Computed values

Formula, Theory, Remark, Result
isolated Au adatom on Cu(110) under 3% biaxial compressive strain, PBEsol, not checked against measurements, "lowest hopping diffusion barrier 0.421 eV; hopping barrier in the direction with the second-lowest diffusion barrier 1.016 eV; E_exch, barrier for swapping with a top-layer atom 0.250 eV"
single Zn atom adsorbed on monolayer 1T-ZrS₂, HSE06//r²SCAN+rVV10, the same calculation in r2SCAN+rVV10 missed its lab check on barriers; the program warned about an electronic state; may depend on the cell and k-mesh, lowest hopping diffusion barrier 0.100 eV
isolated Au adatom on Pd(100), r²SCAN+rVV10, this method missed its lab check on barriers; the slab's magnetism may be an artefact, "lowest hopping diffusion barrier 0.664 eV; E_exch, barrier for swapping with a top-layer atom 0.967 eV"
a single Bi adatom on Zn(0001), RPBE, the same calculation in r2SCAN+rVV10 missed its lab check on barriers, lowest hopping diffusion barrier 0.106 eV
a single Ti adatom on Ir(111) under 1.5% of biaxial tension, RPBE, not checked against measurements, lowest hopping diffusion barrier 0.416 eV
isolated Cr adatom on single-layer MoSe₂, rev-vdW-DF2, the same calculation in r2SCAN+rVV10 missed its lab check on barriers; a closer site of lower spin may have been missed, lowest hopping diffusion barrier 0.217 eV
a single N adatom on Ta(100), PBEsol, the same calculation in r2SCAN+rVV10 missed its lab check on barriers, lowest hopping diffusion barrier 1.584 eV
single N atom adsorbed on monolayer 1T-HfS₂, HSE06//r²SCAN+rVV10, "the same calculation in r2SCAN+rVV10 missed its lab check on barriers; the adatom is metastable, as it's lower once it enters or rearranges the surface; it may sink or react before it hops; the program warned about an electronic state", lowest hopping diffusion barrier 1.431 eV